Simulation summary

Calculations on the H-WSTe/WSe2 heterobilayer with AbA CaC stacking (top layer S-W-Te from the bottom up) (stacking sequence read from the bottom up, capital letters denote anions, lattice-matched by strain) with r2SCAN+rVV10 (remark: not checked against measurements) yield a valence-band maximum (VBM) at Γ vs. vacuum above the slab of -3.745 eV, a wavefunction weight on layer 1 from the bottom at the valence band edge E_v of 64 %, a wavefunction weight on layer 2 from the bottom at the valence band edge E_v of 36 %, an E_C − E_vac,top at 0.56 of the Γ→K path of -3.051 eV, a contribution of layer 1 from the bottom to the conduction band minimum of 3 % and a contribution of layer 2 from the bottom to the conduction band minimum of 97 %.
With hybrid DFT (HSE06), we obtain for F on O's site in amorphous In-Ga oxide (In:Ga = 1:2) (at an O site originally bonded to Ga at 1.79 Å, Ga at 1.83 Å) (remark: a learned potential made the glass; not checked against measurements; one site in one model) a ΔE_rxn of O vacancy filling (½F2 reference, charge 0 → +1, E_F = E_C, negative when favored) of -3.33 eV and a ΔE_rxn of O vacancy filling (½F2 reference, charge +2 → +1, E_F = E_C, negative when favored) of -5.77 eV.
With r2SCAN+rVV10 on rev-vdW-DF2 geometries, we obtain for an ordered monolayer of the phosphonic acid C8H19O3P (R-PO(OH)2 → RPO3* + H2, R = octyl) on Ru(0001) (clean surface) (3.17 molecules/nm², 1 per cell) (remark: not checked against measurements) a monolayer formation energy per molecule from the uncoated substrate and the vapor (negative values favorable) of -2.59 eV and a bare-surface work function Φ_0 of 5.17 eV.
Calculations on the aqueous complexation reaction Au(H2O)2⁺ + CH2N5⁻ = Au(CH2N5)(H2O)⁰ + H2O (ligand, in any protonation state: 5-aminotetrazolate) with r2SCAN-D4/SMD//B3LYP-D4 with no outer waters (remark: the same calculation in ωB97M-V/SMD missed its lab check; the method's mean absolute error on like measurements is 8.8 log units) yield a log10 K_assoc at T = 25 °C of 18.4.
Calculations on the recoil ejection of Cl from the surface of H-passivated Si(100)-2×1 (one H on every dimer atom) after an uptake of 0.8 HCl/nm² (topmost Cl, bonded to 1 surface Si atom, initial velocity along the outward normal, 1.18 nm² supercell, T = 0 K) with RPBE on r2SCAN geometries (remark: the same calculation in r2SCAN missed its lab check on differences between elements' cohesive energies) yield an unrelaxed removal energy of neutral Cl (all atoms fixed) of 3.91 eV.
With transition-state theory on rev-vdW-DF2//r2SCAN+rVV10, we obtain for the reaction N-H* + SiCl4 → N-SiCl3* + HCl (first ligand exchange) on β-Si3N4(0001) substrate with reactive-site densities of 6.0 NH2/nm² and 6.0 NH/nm² (1.50 nm² supercell) (remark: r2SCAN+rVV10 missed its lab check on barriers; a lower path may exist) a log10 of the surface reaction rate constant in s⁻¹, starting from the adsorbed state, at 300 °C of 10.9 and a log10 of the surface reaction rate constant in s⁻¹, starting from the adsorbed state, at 400 °C of 11.2.
Calculations on the gas-phase dissociative ionization e⁻ + NbF4 → NbF3 + F⁺ + 2 e⁻ with PBE0-D3(BJ)//ωB97X-D3(BJ) (remark: not checked against measurements; a ground state's spin is unsure) yield a thermodynamic energy threshold E_thr at 0 K of 23.03 eV.
With DFT (r2SCAN), we obtain for a Na interstitial (Na_i) in wurtzite aluminium nitride a minimum Na–N interatomic distance in charge state +1 of 2.10 Å.
With LDA on r2SCAN+rVV10 geometries, we obtain for a free-standing (001) slab of tetragonal (P42/nmc) HfO2 with 6 cation layers (3.6 × 3.6 × 5.2 Å cell setting, surface peroxide formed by adding 1 O per face per 25 Å² cell) (remark: not checked against measurements; it may have no barrier to the lower form; only metastable) a surface energy per unit area (mean of both faces, relative to the crystal and free O2 at 0 K) of 1.5 J/m², a total energy referenced to the bulk monoclinic (P21/c) crystal and isolated O2 molecules at T = 0 K of 512.2 meV per cation, an energy change on O2 uptake by the bare film to form peroxide, per oxygen atom added (negative if favored) of -0.388 eV and an abs(E_vac(top face) − E_vac(bottom face)) of 0.10 eV.
Calculations on an ordered alloy with In on 1 of 2 Ga sites in GaN (P63mc) (wurtzite structure, neutral GaInN2 cell of symmetry P3m1, In fills whole (0001) planes) with DFT (r2SCAN) yield a mean a-axis lattice parameter in terms of the host cell of 3.362 Å, a c_avg (host-cell basis) of 5.507 Å and a volume change per In atom relative to the pure host of 8.2 Å3.
Calculations on In on Al's site in alpha-Al2O3 (R-3c) (charge 0, atom: Al with 6 O at 1.86 to 1.96 Å, 3.7 Å from the defect) with HSE06 ΔSCF on r2SCAN geometries (remark: such values missed their lab check, which had only other elements) yield a binding-energy shift of the Al 2p photoemission peak from its position in the defect-free material of 0.06 eV.
With transition-state theory with Eckart tunneling on ωB97M-V//ωB97X-D3(BJ), we obtain for the gas-phase abstraction Ru(C2H5)Cp(CO)2 + CH3 → Ru(C2H4)Cp(CO)2 + CH4 (remark: not checked against measurements) a log10 of the per-collision reaction probability at 100 °C in the high-pressure limit of -9.3, a log10 of the per-collision reaction probability at 200 °C in the high-pressure limit of -8.4, a log10 of the per-collision reaction probability at 300 °C in the high-pressure limit of -7.7 and a log10 of the per-collision reaction probability at 400 °C in the high-pressure limit of -7.2.
With PBE0-D3(BJ)//ωB97X-D3(BJ), we obtain for the gas-phase ion-pair formation e⁻ + Ru(allyl)I → Ru(allyl)⁺ + I⁻ + e⁻ (remark: not checked against measurements) a thermodynamic energy threshold E_thr at 0 K of 6.63 eV.
With r2SCAN ΔSCF, we obtain for C on O's site next to Si on Zr's site in monoclinic ZrO2 (P21/c) (charge -2, on the O site with 4 Zr at 2.15 to 2.27 Å, atom: C with 1 Si at 1.81 Å and 3 Zr at 2.24 to 2.25 Å, part of the defect) (remark: such values missed their lab check; less sure, as charge may have moved towards the hole) a C 1s binding energy minus that of interstitial carbon in charge state +4 of -11.50 eV and a final-state relaxation contribution to the C 1s BE shift (reference: C interstitial at charge +4) of -1.51 eV.
With DFT (r2SCAN), we obtain for an O atom (bonded to 1 Ga and 2 Zn; 3.96 Å from the defect) at an O vacancy holding one H (charge -1; as H on metal; the missing O was bonded to 1 In, 1 Ga and 2 Zn; nearest metals Ga at 2.0 Å, In at 2.1 Å, Zn at 2.3 Å, Zn at 2.4 Å and In at 3.6 Å) in amorphous form of InGaZnO4 (remark: not checked against measurements; a learned potential made the glass; it may ionize in a larger cell; metals trap two of the electrons, and in HSE06 such forms are almost never as stable as charge +1; without the cell's charged background, about 0.2 eV higher per unit of positive charge; with the core hole its sign may differ) an initial-state O 1s core-level binding energy shift relative to the O average in the defect-free film of -0.24 eV and an initial-state chemical shift of the O 1s XPS binding energy from the same atom's defect-free value of -0.03 eV.
With ωB97X-D3(BJ), we obtain for the pre-reactive complex in the gas-phase insertion reaction of MoO2F2 with SiF2 to give MoO2(SiF3)F (singlet state) a Mo–F distance (bond broken in the reaction) of 1.82 Å, a MBO(Mo–F) for the bond broken during the reaction of 0.89, a Mo-Si bond distance (bond that forms during the reaction) of 3.10 Å, a Mayer bond order of the new Mo–Si bond made by the reaction of 0.11, a Si-F bond distance (bond that forms during the reaction) of 3.69 Å and a Mayer bond order of the new Si–F bond made by the reaction of 0.00.
With LAK on r2SCAN geometries, we obtain for an In atom (bonded to 6 O at 2.14 to 2.36 Å) in a-InGaZnO (In:Ga:Zn = 1:2:1) (no defects, quench #2) (remark: such values missed their lab check, which had only other elements; a learned potential made the glass) a nuclear quadrupole interaction constant C_Q(¹¹⁵In) of 246 MHz.
Calculations on *SiF3 → *SiF2 + *F on the Ni/Si-terminated NiSi(111) facet with harmonic transition-state theory on rev-vdW-DF2 (remark: this method missed its lab check on barriers) yield a log10 of the forward rate constant in s⁻¹ at 200 °C of 5.9, a log10 of the forward rate constant in s⁻¹ at 300 °C of 7.0, a log10 of the forward rate constant in s⁻¹ at 400 °C of 7.8 and a log10 of the reverse rate constant in s⁻¹ at 300 °C, per site at unit coverages of 4.7.
With ωB97M-V//ωB97X-D3(BJ), we obtain for gaseous CdS (name: cadmium monosulfide) (remark: not checked against measurements) an ionisation energy (vertical) of 8.12 eV, an adiabatic ionization energy of 8.06 eV, a vertical first electron affinity of 2.31 eV, an adiabatic electron affinity (AEA) of 2.37 eV and a vertical detachment energy of the anion of 2.39 eV.
Calculations on H3PO4-assisted hydrolysis of the Si–N bond in the SiBN cluster model Si(OH)3-NHBH2 in aqueous solution (1 M etchant, +3 explicit H2O, direct reaction, no adduct formed) with ωB97M-V/SMD//B3LYP-D4 (remark: this method missed its lab check; ωB97M-V's Si-N barriers are far below those from measured etch rates) yield an effective activation Gibbs energy at 25 °C (maximum rise above the lowest preceding minimum, reactants included) of 93.0 kJ/mol, a per-bond log10 TST rate (rate in s⁻¹) for 1 M etchant at T = 25 °C of -3.5 and a common logarithm of the per-bond second-order rate constant k_2 in L mol⁻¹ s⁻¹ (Eyring theory, 25 °C, infinite dilution) of -3.5.
Calculations on Mo(C6H6)2 adsorbed on amorphous SiO2 with 4.1 F per nm² (coverage 0.69 per nm², intact) with r2SCAN+rVV10 (remark: not checked against measurements; one small patch, and a learned potential made the glass; the surface is metastable, as it has a lower form) yield an adsorption energy (negative if bound) of -0.64 eV.
With harmonic transition-state theory on r2SCAN+rVV10//rev-vdW-DF2, we obtain for the reaction RhF6* + H* → RhF5* + HF* on Al/Rh-terminated RhAl(110) (remark: the same calculation in rev-vdW-DF2 missed its lab check on barriers; the surface itself rearranges; only an estimate, as no saddle converged) a log10 of the reverse rate constant in s⁻¹ at 300 °C, per site at unit coverages of -8.9.
Calculations on SiH2Cl* → SiHCl* + H* on the Si-terminated C54-TiSi2(111) surface with harmonic transition-state theory on optB88-vdW//rev-vdW-DF2 (remark: the same calculation in rev-vdW-DF2 missed its lab check on barriers) yield a log10 of the forward rate constant in s⁻¹ at 200 °C of 10.2, a log10 of the forward rate constant in s⁻¹ at 300 °C of 10.6, a log10 of the forward rate constant in s⁻¹ at 400 °C of 10.9 and a log10 of the reverse rate constant in s⁻¹ at 300 °C, per site at unit coverages of 9.1.
Calculations on the product complex of the gas-phase ligand exchange WF6 + Al(C2H5)3 → W(C2H5)F5 + Al(C2H5)2F (singlet) with PW6B95-D3(BJ)//ωB97X-D3(BJ) (remark: not checked against measurements) yield a ΔH(298 K) relative to separated reactants of -146.9 kJ/mol.
Calculations on layered hexagonal phase of GaN with a gadolinium cation fraction of 50%, constrained to stay flat (cell and ions relaxed to zero stress, single Ga24Gd24N48 SQS cell) with r2SCAN+rVV10 (remark: not checked against measurements) yield a lattice parameter a of 3.689 Å and a c-axis length of 4.942 Å.
Calculations on a Ru interstitial (Ru_i) in zinc-blende aluminium phosphide (Δμ_i = 0 for all elements, relative to the elemental phases) with rev-vdW-DF2 with HSE06 band edges (remark: a lower state may be missing; not checked against measurements) yield a formation energy for E_F in the middle of the band gap of 2.26 eV and a q minimizing the formation energy E_f(q) at E_F = E_g/2 above the VBM of 1 e.
Calculations on an inhibitor layer of bis(dimethylamino)dimethylsilane (bound by SiMe2(NMe2)2 → SiC4H12N* + C2H6N*) on bare W(110) (1.48 nm² cell) with optB88-vdW//r2SCAN+rVV10 (remark: r2SCAN+rVV10 missed its lab check on layers' densities and losses) yield an areal density at saturation (limit: no sites left, or further molecules bound more than 1.4 eV less strongly than the first) of 1.3 molecules per nm².
With r2SCAN+rVV10, we obtain for H2O on the fluorinated rutile GeO2(110) surface carrying 5.6 terminal and 5.6 bridging F atoms per nm² (not dissociated, surface concentration 0.93E14 cm-2) (remark: not checked against measurements; depends on the slab's thickness) an adsorption energy (negative if bound) of -0.35 eV.
With r2SCAN-D4//ωB97X-D3(BJ), we obtain for the gas-phase dissociation ScCl3(OMe2) → ScCl3 + Me2O (remark: not checked against measurements) a BDE(0 K) of 1.47 eV.
Calculations on the gas-phase reaction Al(CH3CH(CH2)CH3)2Cl → Al(CH3CH(CH2)CH3)2 + Cl with a collision-limit estimate on ωB97M-V//PBE0-D3(BJ) with Lindemann falloff (remark: not checked against measurements) yield an upper-limit log10 k (k in s⁻¹) at 300 °C with 100 Pa of N2 as bath gas of -31.1.
Calculations on Ga-for-Sn substitution in suspended single-layer SnS with puckered (phosphorene-like) structure with hybrid DFT (HSE06) (remark: such sites, shapes and spins missed their lab check) yield an overall spin moment when the charge is +1 of 0.0 Bohr magnetons, a d_NN(Ga–S), q = +1 of 2.29 Å, a q_Bader(Ga), charge state +1 of 1.35 e, an overall spin moment when the charge is 0 of 1 Bohr magnetons, a d_NN(Ga–S), q = 0 of 2.34 Å and a q_Bader(Ga), charge state 0 of 0.93 e.
With LAK, we obtain for Fe2P-type Pt2Ge (after r2SCAN structural relaxation) a ballistic-limit conductance per cross-sectional area, current crossing the (0001) plane of 0.455 ×10¹⁵ S/m², a ballistic-limit conductance per cross-sectional area, current crossing the (10-10) plane of 0.306 ×10¹⁵ S/m², a ballistic-limit conductance per cross-sectional area, current crossing the (11-20) plane of 0.316 ×10¹⁵ S/m² and a ballistic-limit conductance per cross-sectional area, current crossing the (10-11) plane of 0.414 ×10¹⁵ S/m².